Computed values

scandium monogermanide [Cmcm, #63] | HSE06 hybrid DFT | computed E_gap 0.00 eV